First-principles data

gas-phase reaction Ta(NtBu)(NMe2)3 → Ta(NtBu)H(NMe2)2 + MeN=CH2 / PBE0-D3(BJ) (remark: not checked against measurements) / reaction enthalpy at 298 K: 194.5 kJ mol⁻¹ / entropy of reaction at 298 K and 1 bar: 191 J/(mol K)
vacancy-compensated Ba-doped Pca2₁ ZrO₂, Ba on 3.12% of cation sites and vacancies on 1.56% of O sites, (001)-oriented film at +2% epitaxial strain, biaxial, one Zr₃₁BaO₆₃ special quasirandom structure, uniform switching through the Pbcm phase, oxygen ions passing through the cation planes / r2SCAN+rVV10 / V/N_cation at the transition state: 34.12 Å^3 / calculated Eg (at the transition state): 3.46 eV
amorphous In-Ga-Zn oxide (In:Ga:Zn = 5:1:6), O atom (bonded to 3 In and 1 Zn; 3.07 Å from the defect) at interstitial H (charge -1; as H on metal; nearest metals Zn at 1.7 Å, In at 2.0 Å, In at 2.8 Å, In at 3.0 Å and Zn at 3.1 Å) / r2SCAN (remark: such values missed their lab check; a learned potential made the glass; usually not the lowest form at this charge) / ¹⁷O C_Q: 1.37 MHz / asymmetry parameter of the nuclear quadrupole interaction: 0.38
α-quartz SiO2(10-10) with 7.6 vicinal silanols per nm², surface O atom (bonded to Si, and to Hf of the adsorbate; 0.5 Å below the adsorbate-free surface's top heavy atom) beside the adsorbed product of the step O-H* + HfCl4 → O-HfCl3* + HCl, coverage 0.76 per nm² / PBEsol ΔSCF on r2SCAN+rVV10 geometries (remark: its lab check passed, but had no case like this; the product may have lower forms) / EB(O 1s) (adsorbate-free surface E_vac = 0, calibrated to one experimental line): 536.91 eV / ΔEB(O 1s) relative to the substrate line: -1.16 eV
tetragonal rutile SnO₂, interstitial hydrogen / HSE06 / r_min(H–O), charge state q = +1: 0.98 angstrom
an isolated pair of neutral Cl and Ca atoms, lowest electronic state found, spin-unrestricted / scalar-relativistic r2SCAN / 2M_S at R = 1.4 Å: 1 / 2M_S at R = 1.5 Å: 1 / 2M_S at R = 1.6 Å: 1 / 2M_S at R = 1.8 Å: 1 / 2M_S at R = 2 Å: 1
bare Ru(0001) slab, reaction SiMe3Cl → SiC2H6* + CH3* + Cl* (SiMe3Cl = chlorotrimethylsilane), 1.01 nm² supercell / r2SCAN+rVV10 (remark: not checked against measurements; other bonds change too) / ΔE_rxn (separated reactants → adsorbed products, surface annealed): -2.57 eV
the aqueous reaction CH3C(O)OOH + Ge(SiH3)3(OSiH3) → CH3COOH + Ge(SiH3)2(OSiH3)2, undissociated molecules at 1 mol/L in pure water, no explicit solvent / LC-ωPBE-D3(BJ)/SMD//B3LYP-D4 (remark: checked against only a few measurements) / ΔrG(25 °C): -435.6 kJ mol⁻¹
freestanding (101)-oriented HfO₂ thin film 8 cation layers thick, cut from the ferroelectric orthorhombic Pca2_1 phase, polarization along c, NH₃ adsorbed on both sides, 1 per side per 36 Å² surface cell / r2SCAN+rVV10 (remark: not checked against measurements; it may have no barrier to the lower form; only metastable) / average cation–NH₂ bond length for 1-fold coordinated NH₂ on the negative polar surface: 2.03 angstrom / ⟨q_Bader⟩ for NH₂ coordinated by 1 cation on the negative polar face: -0.57 e / average bond length d_avg of O coordinated to 3 metal atoms at the surface with negative polarization charge: 2.09 angstrom / ⟨q_Bader⟩ of O bound to 3 cations at the P− face: -1.30 e / average cation–OH bond length for 1-fold coordinated OH on the negative polar surface: 1.95 angstrom / ⟨q_Bader⟩ for OH coordinated by 1 cation on the negative polar face: -0.64 e
activated complex of the bimolecular gas-phase abstraction in which SiH₃N(CH₃)₂ and OH react to form SiH₂N(CH₃)₂ and H₂O, reaction path with spin multiplicity 2 / ωB97X-D3(BJ) / magnitude of the imaginary wavenumber: 300 cm⁻¹ / Si···O separation in the additional bonding contact between the reactants: 2.91 angstrom / Mayer bond order (MBO) of the additional Si–O bond linking the reactants: 0.13 / Hirshfeld charge of the first reactant fragment: 0.09 e / fragment spin population of reactant 1: 0.21
H₃PO₄-promoted Si–N hydrolysis of the silicon nitride model cluster Si(NH₂)F₂-NHSiH₃ in water, 1 M etchant, 3 more waters treated explicitly, associative channel / LC-ωPBE-D3(BJ)/SMD//B3LYP-D4 (remark: this method missed its lab check) / free energy of the pre-reaction complex with respect to the isolated reactants at 25 °C: 32.1 kJ mol⁻¹ / activation free energy from the separated reactants to the first transition state (Si–O bond formation) at 25 °C: 43.5 kJ mol⁻¹ / relative free energy ΔG of the adduct IM1 at 25 °C (separated reactants taken as zero): -21.4 kJ mol⁻¹ / ΔG‡(TS2) with respect to the separated reactants for Si–O bond formation at 25 °C: 3.0 kJ mol⁻¹ / Gibbs energy ΔG of the 2nd intermediate (addition complex) relative to the infinitely separated reactants at 25 °C: -18.9 kJ mol⁻¹ / relative free energy of TS3 (2 H transfers, 25 °C, isolated reactants = 0): -9.5 kJ mol⁻¹
second transition state in the aqueous oxidation of the Si-H bond of Si(OSiH3)3-H (a cluster model of silicon's native oxide) by HO2⁻, 3 further explicit waters, etchant at 1 mol/L, multistep oxidation; at this point: H-O forms, Si-H breaks, O-O breaks and H transfer / ωB97M-V/SMD//B3LYP-D4 (remark: probably too high, as this functional overestimates saddles with a long O-O bond) / WBI of the Si–H bond to the leaving group: 0.49 / intrinsic atomic orbital (IAO) charge on the Si center: 1.71 e / IAO charge on the leaving H: -0.17 e